Crystal	Space group	System	Method	Remark	Surface energy per unit area [J m-2]
orthorhombic CdBeSe2	#33	(100) face, 16.8 Å thick film	LDA	doubtful: it includes the strain energy of another functional's geometry	0.5
Hf2ZnC	R-3m	(11-20) surface, 9.7 Å film	LDA	doubtful: it includes the strain energy of another functional's geometry	2.8
monoclinic Sn3AsTe2	#12	(001) face, 13.1 Å thick film	HSE	doubtful: it includes the strain energy of another functional's geometry	0.1
LiLaGe2	Pnma	(001) surface, 21.5 Å film	r²SCAN+SOC	doubtful: it includes the strain energy of another functional's geometry	1.0
cubic InZnAgPd	#216	(110) face, 6.8 Å thick film	GAM	-	0.8
tetragonal Ga3Cs2	#139	(101) face, 17.3 Å thick film	r²SCAN	-	0.1
hexagonal Ti3Hf3Ge2Si	#189	(10-10) face, 6.0 Å thick film	r²SCAN+SOC	-	2.4
orthorhombic TiZr2GeO8	#44	(100) face, 9.9 Å thick film	LDA	doubtful: it includes the strain energy of another functional's geometry	1.2
tetragonal InPt3	#139	(100) face, 4.1 Å thick film	GGA-PBEsol	-	1.7
orthorhombic hafnium diantimonide	#58	(010) face, 18.7 Å thick film	rev-vdW-DF2	doubtful: it includes the strain energy of another functional's geometry	0.9
monoclinic Ge6TeSe5	#8	(010) face, 11.9 Å thick film	SevenNet-0 (machine-learned potential)	-	0.2
inverse trirutile Cr2TeO6	-	(001) face, 18.3 Å thick film	r²SCAN+rVV10	doubtful: it includes the strain energy of another functional's geometry	1.9
monoclinic AlSc2Y3N6	#12	(010) face, 4.9 Å thick film	r²SCAN	-	2.8
orthorhombic Al4CuPdY2	#38	(010) face, 6.4 Å thick film	r²SCAN	-	1.6
TiMnO4	P2/c	(001) surface, 4.9 Å film	HSE	not the ground state	1.2
rhombohedral bismuth triselenide	#167	(0001) face, 13.0 Å thick film	r²SCAN	-	0.3